WC run on Cd2SSe in P-4m2, +2% [001] uniaxial strain, lateral dimensions fixed finished: hole effective mass mh* harmonically averaged over directions = 0.182 m₀
GGA-PBEsol run on SiGeO4 in Cmmm finished: hole effective mass mh* harmonically averaged over directions = 1.252 m₀
GGA-PBEsol run on YGaN2 in P3m1, ε_biax = -2.25% in the (11-20) plane (remark: doubtful) finished: hole effective mass mh* harmonically averaged over directions = 2.177 m₀
WC run on rock-salt CaS in Fm-3m, +2% uniaxial strain along [001] finished: hole effective mass mh* harmonically averaged over directions = 0.478 m₀
WC run on zinc blende GaAs finished: hole effective mass mh* harmonically averaged over directions = 0.057 m₀; vs lab value: hole mass = 0.5 m_e (averaged)
GGA-PBE run on SiC in P3m1, under an applied pressure of 5 GPa finished: hole effective mass mh* harmonically averaged over directions = 0.580 m₀; vs lab value: SiC (4H, P63mc) at ambient pressure: hole mass = 1 m_e (300 K)
GGA-PBE run on rhombohedral BaTiO3 in R3m, +3% [0001] uniaxial strain, lateral dimensions fixed (remark: doubtful) finished: hole effective mass mh* harmonically averaged over directions = 1.292 m₀
r2SCAN+D3(BJ) run on 2H-SnS2, ε_biax = -1.5% in the (0001) plane finished: hole effective mass mh* harmonically averaged over directions = 0.584 m₀, strain energy = 5.854 meV atom⁻¹, ⟨σ∥⟩ (tension positive) = -2.621 GPa
SCAN run on cubic Cs2AgBiCl6 finished: hole effective mass mh* harmonically averaged over directions = 0.415 m₀
GGA-PBEsol run on AgNO3 in R-3c, in the unit cell of NaNO3 finished: hole effective mass mh* harmonically averaged over directions = 2.183 m₀
GGA-PBEsol run on CaCN2 in R-3m finished: hole effective mass mh* harmonically averaged over directions = 0.821 m₀
DFT-LDA run on B2AsSb in R3m, -1.5% uniaxial deformation along [0001] finished: hole effective mass mh* harmonically averaged over directions = 0.234 m₀, strain energy = 3.200 meV atom⁻¹, uniaxial stress (tension positive) = -4.482 GPa